Calculated properties

With DFT-r2SCAN, we obtain for CaTiPt2Ga [I-4m2] an average volume per atom of 19.1 Å^3/atom.
With MACE-MPA-0 (machine-learned potential), we obtain for Cs2Sr2AsBi [P4mm] an average volume per atom of 45.3 Å^3/atom.